Al4PAs2Sb in #25 by DFT (r2SCAN) (remark: doubtful: it includes the strain energy of another functional's geometry) -> formation enthalpy -0.5 eV/atom